Calculated properties

[hybrid DFT (HSE06)] matlockite-type BaFI (100), 4.6 Å thick layer: theoretical band gap = 5.10 eV
[DFT (PBEsol)] La3CoAl3Si2, (10-10) film, about 12 Å thick (on the ordered crystal's own axes), with Y for the outermost La: theoretical band gap = 0.00 eV
[DFT (PBEsol)] Mg-Sc-Pt compound MgScPt (Pnma), (001) facet, 4.1 Å thick layer: theoretical band gap = 0.00 eV
[hybrid DFT (HSE06)] NaAcPb2S4 (I4/mmm), (100) surface, 5.9 Å film: theoretical band gap = 2.69 eV